Simulation summary

formula, symmetry, case, theory, result, experimental value
Co2 H9 K3, "R3m, #160", no spin, r²SCAN, D_calc 2.28 g/cm³; cohesive energy Ec 2.59 eV atom⁻¹, -
reidite (ZrSiO4), -, -, PBE0, formation energy per atom -3.22 eV atom⁻¹, "ZrSiO4 (zircon, I41/amd): formation enthalpy = -2033.4 kJ/mol, or -3.5125 eV/atom (298 K)"
Cr2 F5 K1 O1, "P4/mmm, #123", -, PBE, max. atomic moment 2.17 μ_B; magnetic polarization J 0.00 T; energy advantage of parallel spin alignment over the best alternative arrangement -154 meV per magnetic atom, -
Ca1 P1 Se3, "P21/c, #14", -, PBE, formation energy per atom -0.90 eV atom⁻¹, -